First-principles data

Task: estimate the PET-OMat-S (machine-learned potential) result for a neutral Al vacancy (VAl) in triclinic AlIn3As2Sb2 (P1, #1) (32-atom simulation cell, with respect to the elemental phases).
Answer: formation energy 2.59 eV

Q: What does r2SCAN give for a neutral N vacancy (VN) (next to 1 Ge and 3 Zr) in orthorhombic Zr3Ge2SiN8 (Imm2, #44) (28-atom simulation cell, with respect to the elemental phases)?
A: The formation energy is 2.81 eV.

Task: estimate the SevenNet-0 (machine-learned potential) result for neutral Ir on the Si site (IrSi) (site 2 of 2) in tetragonal SrCaIr2Si2 (strontium calcium iridium silicide) (P4mm, #99) (24-atom simulation cell, with respect to the elemental phases).
Answer: formation energy 2.02 eV

Q: What does PBEsol give for neutral Sc on the Co site (ScCo) in tetragonal Sc3CoZn2 intermetallic (P4/mmm, #123) (24-atom simulation cell, with respect to the elemental phases)?
A: The formation energy is 1.97 eV.